## Sc2In3 [P4/m], (100) surface, 17.7 Å film
DFT-r2SCAN results
average nearest-neighbor distance ⟨dNN⟩: 3.050 Å
distance between the top and bottom atomic planes of the slab: 16.96 Å
shortest interatomic distance: 2.979 Å

## Sr2PdO4 [Pbam], (010) surface, 14.6 Å film
DFT-HSE06 results
average nearest-neighbor distance ⟨dNN⟩: 2.129 Å
distance between the top and bottom atomic planes of the slab: 13.49 Å
shortest interatomic distance: 1.998 Å